molybdenum disilicide (#139), F diffusing interstitially
functional: RPBE on rescaled r²SCAN geometries
remark: not checked against measurements
diffusion barrier in the (001) plane without zero-point correction: 0.41 eV
energy barrier to diffusion parallel to the (001) plane with zero-point vibrational energy from r2SCAN: 0.39 eV

hafnium (#194), Cl diffusing interstitially
functional: r²SCAN
remark: not checked against measurements
diffusion barrier in the (001) plane without zero-point correction: 2.08 eV
Em in the (001) plane (incl. ZPE): 2.05 eV